DFT results

compound	symmetry	case	theory	remark	surface energy [J m-2]
SrRu2GeAs	I4mm	(100) surface plane, 4.2 Å thin film	r²SCAN+rVV10	-	1.8
HfCoSi	P4/nmm	(100) surface, 11.1 Å film	SevenNet-l3i5 (machine-learned potential)	-	2.1
MgYAu2	P4/mmm	(110) surface, 4.8 Å film	HSE12s	doubtful: it includes the strain energy of another functional's geometry	0.9
La2Au2Ga	P4/mbm	(100) surface, 11.8 Å film	DFT-r2SCAN	-	1.1
In2AlSb3	Imm2	(010) surface plane, 6.8 Å thin film	PET-MAD-S 1.6 (machine-learned potential)	-	0.5
TiVMo2N4	P3m1	(11-20) surface plane, 4.2 Å thin film	DFT-HSE06	doubtful: it includes the strain energy of another functional's geometry	2.6
MnAuZn2	I-4m2	(100) surface plane, 4.0 Å thin film	DFT-PBEsol	-	1.4
ScHf2Rh4Zn	R-3m	(10-10) surface plane, 3.9 Å thin film	DFT-HSE06	doubtful: it includes the strain energy of another functional's geometry	2.0
LiBaP	P6_3/mmc	(11-20) surface plane, 4.5 Å thin film	DFT-HSE06	-	0.5
Ti2BN	Cmcm	(001) surface, 4.5 Å film	DFT-r2SCAN	-	3.0
TaNb6Ru7	C2/m	(110) surface, 8.5 Å film	PET-OMat-S (machine-learned potential)	-	2.4
Ti2IrGe2	P4/mnc	(100) surface plane, 9.6 Å thin film	DFT-PBEsol	-	1.7